Calculated properties

| crystal | symmetry | case | functional | remark | total reaction energy per atom removed [eV] |
|---|---|---|---|---|---|
| CuCl(s) | F-43m | etch reaction CuCl(s) + DME(g) → CuCl(DME)(g) (DME = 1,2-dimethoxyethane) | r2SCAN+rVV10 | - | 0.95 |
| β-ZrF4(100) slab with one ZrF4 unit added | - | reaction Zr* + 4 F* + DME(g) → ZrF4(DME)(g) (DME = 1,2-dimethoxyethane) at the added Zr atom (originally bonded to 6 F), simulation cell with a 1.54 nm² cross-section parallel to the surface | RPBE//r2SCAN+rVV10 | not checked against measurements | -0.65 |
| ZnF2 (101) | - | reaction Zn* + 2 F* + Sn(acac)2(g) → Zn vacancy + ZnF(acac)(g) + SnF(acac)(g) at a top Zn atom (originally bonded to 5 F), simulation cell with a 1.32 nm² cross-section parallel to the surface | ωB97M-V//r2SCAN+rVV10 | r2SCAN+rVV10 missed its lab check on which materials etch | 2.87 |
| β-PbF2 (111) facet | - | reaction Pb* + 2 F* + 2 C2H6(g) → Pb vacancy + Pb(C2H5)2(g) + 2 HF(g) at a top Pb atom (originally bonded to 7 F), simulation cell with a 1.35 nm² cross-section parallel to the surface | RPBE//r2SCAN+rVV10 | r2SCAN+rVV10 missed its lab check on which materials etch; may include a rearrangement of the surface; the vacancy's form may be peculiar to r2SCAN+rVV10 | 6.23 |
| clean CuO(111) surface | - | reaction Cu* + 2 Hacnac(g) → Cu vacancy holding 2 H + Cu(acnac)2(g) (acnac = 4-iminopent-2-en-2-olate) at a top Cu atom (originally bonded to 3 O), simulation cell with a 1.39 nm² cross-section parallel to the surface | rev-vdW-DF2//r2SCAN+rVV10 | r2SCAN+rVV10 missed its lab check on which materials etch; another spin state is close in energy; its electronic state is in doubt; r2SCAN+rVV10 distorts this crystal's cell | -0.48 |
| GaF3(01-12) (5-fold-coordinated site) | - | reaction Ga* + 3 F* + CH3CN(g) → Ga vacancy + GaF3(CH3CN)(g) at a top Ga atom (originally bonded to 5 F), simulation cell with a 2.01 nm² cross-section parallel to the surface | r2SCAN+rVV10 | not checked against measurements | 3.49 |
| CdF2(s) | Fm-3m | etch reaction CdF2(s) + 2 HI(g) → CdI2(g) + 2 HF(g) | HSE06-D3(BJ)//r2SCAN+rVV10 | only r2SCAN+rVV10 has a lab check's verdict | 0.18 |
| SrF2(111) | - | reaction Sr* + 2 F* + SiI4(g) → Sr vacancy + SrFI(g) + SiFI3(g) at a top Sr atom (originally bonded to 7 F), 1.29 nm² cell | HSE06-D3(BJ)//r2SCAN+rVV10 | r2SCAN+rVV10 missed its lab check on which materials etch | 5.71 |